Simulation summary

When a substitutional S impurity adjacent to a substitutional Bi impurity in diamond-cubic germanium (Fd3̄m, no. 227) (at the measured lattice, charge 0, spin 1/2, about Cs symmetry, nucleus: Ge with 4 Ge at 2.45 Å, 4.0 Å from the atom with the most spin, mean of 2 alike) is calculated with DFT-HSE06 (remark: this charge is never the stable one; sensitive to the k-mesh; the isotropic part lacks core polarization), the isotropic ⁷³Ge hyperfine constant is -25.2 MHz and the b(⁷³Ge) (hyperfine tensor with A∥ = a + 2b) is -1.79 MHz.
When a Si-for-Ge substitution adjacent to a Hf-for-Ge substitution in alpha-quartz germanium(IV) oxide (charge +1, spin 1/2, about C1 symmetry, nucleus: Ge with 4 O at 1.73 to 1.74 Å, 4.4 Å from the atom with the most spin) is calculated with DFT-HSE06 (remark: HSE06, which gave the structure, may spread the hole too far; the isotropic part lacks core polarization), the isotropic ⁷³Ge hyperfine constant is 1.35 MHz and the b(⁷³Ge) (hyperfine tensor with A∥ = a + 2b) is -0.03 MHz.